First-principles data

At the RPBE level, fcc Pt shows a density of states within about 0.2 eV of the Fermi level of 1.939 states/eV per atom and a mean Fermi velocity of 3.911 10⁵ m/s.

At the rev-vdW-DF2 level, PbBr2 [#64] (+1% equibiaxial strain in (001)) shows a longest distance from Br to its first shell of neighbours of 3.066 Å.